* YAlN2(010) slab [Pna2_1], 14.0 Å film: optB88-vdW theoretical minimum direct band gap 2.083 eV
* CdZnTe2 [P3m1], iodine-for-tellurium substitution (next to 1 Cd and 3 Zn), 1 in 18: r2SCAN+D4 theoretical largest spacing between adjacent energy levels near the Fermi level 1.247 eV, theoretical E_gap (HOMO-LUMO) 0.000 eV
* Ag2HgO4 [I4_1/a]: r²SCAN average volume per atom 12.9 Å³ per atom
* Cd2Si2SbPAs2 [C2]: GGA-PBEsol me* 0.07 m_e
* NaLaHf2O6 [Imm2], neutral fluorine in an interstitial position, 30-atom cell, from the pure elements: r2SCAN+D3(BJ) (remark: doubtful: it includes the strain energy of another functional's geometry) defect formation enthalpy ΔHf -0.91 eV
* MoReS3Te [Pm], phosphorus-for-sulfur substitution (site 1 of 3), 8.33% P: LDA (VWN) (remark: doubtful: the cells may differ in a second way, such as a distortion that only some of them made, so their differences needn't come from the stated change) DOS within ~0.4 eV of EF 0.384 states/eV per atom
* Pd2Zn3 [R-3m], gallium-for-zinc substitution (next to 6 Pd and 8 Zn), 1 in 21: r²SCAN DOS within ~0.4 eV of EF 0.211 states/eV per atom
* MgIrO4 [P2_1/c], neutral magnesium-on-iridium antisite, 24-atom cell: OFR2 DOS within ~0.4 eV of EF 0.645 states/eV per atom